Q: What does DFT (r2SCAN) give for the Sb_Si substitution at the CSL Σ5 (310)[001] symmetric tilt boundary in CaF2-structured NiSi2 (Si-site substitution at the loosest site, GB area per solute 0.92 nm²) (remark: not checked against measurements)?
A: The solute binding energy relative to a substitutional site in bulk NiSi2, negative if bound is -0.75 eV.